Task: estimate the GGA-PBEsol result for IrMoVTi (space group F-43m) (remark: without LO-TO splitting).
Answer: highest optical phonon frequency at Γ 277 cm^-1

Q: What does LDA give for CdPb2I6 (space group P-31m) (-2.25% isotropic strain within the (0001) plane) (remark: without LO-TO splitting)?
A: The highest optical phonon frequency at Γ is 134 cm^-1.

Task: estimate the vdW-DF result for AuSb (space group Cmcm) (remark: doubtful: it relaxed to a cell whose proportions differ from the given one's by over 8%; without LO-TO splitting).
Answer: highest optical phonon frequency at Γ 149 cm^-1

Q: What does r²SCAN give for two-layer pseudowollastonite (CaSiO3) ([001] axis strained uniaxially by -1.2%) (remark: without LO-TO splitting)?
A: The highest optical phonon frequency at Γ is 1177 cm^-1.

Task: estimate the GGA-PBEsol result for SnCdLi2Se2Te2 (space group C2) (remark: without LO-TO splitting).
Answer: highest optical phonon frequency at Γ 365 cm^-1

Q: What does MACE-MPA-0 (machine-learned potential) give for Co2CaSi2 (space group I4/mmm) ([110] axis strained uniaxially by +1%) (remark: without LO-TO splitting)?
A: The highest optical phonon frequency at Γ is 333 cm^-1.

Q: What does GGA-PBEsol give for Pd3Pt6ScY2 (space group C2/m) (-0.75% isotropic strain within the (010) plane) (remark: without LO-TO splitting)?
A: The highest optical phonon frequency at Γ is 234 cm^-1.

Task: estimate the r²SCAN result for SrPt2Zn3 (space group P6/mmm) (+3.38% shear strain between [11-20] and [1-100]) (remark: without LO-TO splitting).
Answer: highest optical phonon frequency at Γ 220 cm^-1